amorphous HfO2 with 6.7 OH per nm², reaction O-[C3H9Si]* + LaCp3 → O-La(C5H5)2* + [C3H9Si]C5H5 (LaCp3 = tris(cyclopentadienyl)lanthanum) at a full inhibitor layer of (dimethylamino)trimethylsilane (bound by SiMe3(NMe2) + H* → SiC3H9* + C2H7N; 2.5 per nm²), 1.19 nm² cell, gas at 10 Pa by transition-state theory on optB88-vdW//r2SCAN+rVV10 (remark: not checked against measurements; one patch of a glass that a learned potential made; with estimated vibrations) => log10 of the net turnover frequency in s⁻¹ at 150 °C, neglecting competing reactions -23.7, log10 of the net turnover frequency in s⁻¹ at 250 °C, neglecting competing reactions -18.4, log10 of the net turnover frequency in s⁻¹ at 350 °C, neglecting competing reactions -15.7